DFT results

| formula | symmetry | system | theory | DOS within ~0.2 eV of E_F [states/eV per atom] |
|---|---|---|---|---|
| Sb2Ga2SSe5 | P-3m1, no. 164 | +1% [11-20] uniaxial strain | HSE12s | 0.104 |
| Co4ZnGaN2 | P-6m2, no. 187 | - | r2SCAN+rVV10 | 0.418 |
| PbSiGe2 | Amm2, no. 38 | +0.8% [100] uniaxial strain | HSE06 | 0.036 |
| Zr4TaC5 | I4/m, no. 87 | - | HSEsol+SOC | 0.149 |